First-principles data

BiRuO5 in P-1 by r2SCAN+rVV10 → calculated density 7.08 g/cm3, decomposition energy (negative if stable) 25 meV/atom, cohesion energy 4.41 eV/atom
Mn2Ni3Si3 in Cmcm by r²SCAN → largest local moment 3.03 μB, magnetization 0.00 T, unsigned degree of spin polarisation at EF 0.00 %, E(lowest non-FM order) − E(FM) -60 meV per magnetic atom
Zr2VO5 in Cc by r2SCAN+U → calculated density 5.16 g/cm3, decomposition energy (negative if stable) 98 meV/atom
Cr2O3 in R-3c by r²SCAN → magnetization M 0.00 Bohr magnetons per atom
Co4NiIr5 in R3m by r²SCAN → E_f 0.03 eV/atom
K2VO(SO4)2 in Cc by r2SCAN+U+rVV10 (remark: the magnetic order is undecided) → magnetization M 0.07 Bohr magnetons per atom
CsOs3W2O14 in R-3m by r2SCAN+U → G-modulus 23 GPa, tensile modulus 57 GPa
FeNiSbAs in Pmn21, double counting: fixed, bands: r2scan, kelvin: 600 by r2SCAN+DMFT at 600 K with a fixed double counting, paramagnetic → PM-state E_gap (DMFT) 0.0 eV, maximum persistent local magnetic moment along one axis in the paramagnetic state (DMFT) 0.61 μB, max. local √⟨m_z²⟩ (DMFT) 1.79 μB
WRe3N in P63mc by r²SCAN → K0 393 GPa
layered LiTiO2 by r²SCAN → calculated VBM–CBM gap 0.00 eV
Fe3PS6 in Cm by HSE06 → calculated VBM–CBM gap 1.34 eV
AgTiNbO5 in P21/c by r²SCAN → calculated density 5.00 g/cm3, decomposition energy (negative if stable) 25 meV/atom, cohesion energy 6.05 eV/atom
Mo2O5 in C2/c by r2SCAN+U → calculated density 4.27 g/cm3, decomposition energy (negative if stable) 35 meV/atom
Cu3Mg2SbO6 in P63/mcm by r2SCAN+U → calculated VBM–CBM gap 1.71 eV
BaHf2O5 in C2/m by r²SCAN → E_f -3.67 eV/atom
MoMn2B4 in Immm by r²SCAN → largest local moment 2.21 μB, magnetization 0.83 T, unsigned degree of spin polarisation at EF 23 %, E(lowest non-FM order) − E(FM) 13 meV per magnetic atom